First-principles data

[r²SCAN+SOC] Hf3Zn3N (space group Fd-3m), La substituting for Hf, 1 in 12: density of states within about 0.4 eV of the Fermi energy = 0.548 states/eV per atom
[hybrid DFT (HSE06)] Al1 O4 W1 (space group #65), B-for-O substitution (B(O)) (next to 1 Al and 2 W), x_B = 12.5%: density of states within about 0.4 eV of the Fermi energy = 0.195 states/eV per atom
[hybrid DFT (HSE06)] Ga1 O5 Sr1 W1 (space group #15), Ta-for-W substitution (Ta(W)), on 1 of 4 sublattice sites: density of states within about 0.4 eV of the Fermi energy = 0.172 states/eV per atom
[DFT (LDA)] CdSn7O8 (space group Pmm2): density of states within about 0.4 eV of the Fermi energy = 0.113 states/eV per atom